Computed values

chromium iron boride CrFeB2 (space group Pmc21, no. 26), double counting: fixed, bands: r2scan, kelvin: 600 / r²SCAN+DMFT at 600 K with a fixed double counting / magnetic ions' share of the states at the poorer edge of the gap by DMFT, taken as 0 if there is no gap or a wide band sets it 0.00 %
IrMoO5 (space group P21/c) / r²SCAN+rVV10 / formation energy -1.58 eV per atom
V(OH)2 (space group P-3m1) / r²SCAN+U / net magnetic moment 0.00 μB per atom
Mn-Ir-Al compound Mn2IrAl (space group I-4m2, no. 119) / r2SCAN / density 9.90 g/cm³ / energy above competing phases -28 meV/atom / cohesive energy 4.87 eV/atom / states at Fermi level 0.42 per eV per atom
La-Ru-Zn compound LaRuZn2 (space group Cmcm, no. 63) / r²SCAN+rVV10 / theoretical band gap 0.00 eV
nickel selenide NiSe4 (space group P2/m, no. 10) / r²SCAN+rVV10 / density 5.66 g/cm³ / energy above competing phases 40 meV/atom / cohesive energy 3.31 eV/atom / states at Fermi level 0.22 per eV per atom
Cs3NaLiAl3TiF18 (space group Cm, no. 8) / r2SCAN / density 3.19 g/cm³ / cohesive energy 4.91 eV/atom
iron oxybromide (space group Pca21, no. 29) / r²SCAN+U / volume 22.9 Å³ per atom
Au2CSe (space group P-1, no. 2) / r²SCAN+rVV10 / net magnetic moment 0.00 μB per atom
barium lutetium oxide Ba2LuO5 (space group P1, no. 1) / the learned potential PET-MAD, at its own relaxed structure and not DFT's / volume in a learned potential, at its own relaxed structure 17.02 Å³ per atom / formation energy in a learned potential, at its own relaxed structures -2.644 eV per atom / energy above rivals in a learned potential, at its own relaxed structures 116 meV per atom
PtAu2O5 (space group P21/c) / r2SCAN / formation energy -0.20 eV per atom
Sc3AsSe6 (space group P1, no. 1) / r²SCAN+rVV10 / density 4.68 g/cm³ / cohesive energy 4.67 eV/atom